NiSbO2 (C2221), +2% uniaxial strain along [100]; PBEsol+DMFT; calculated band gap 1.32 eV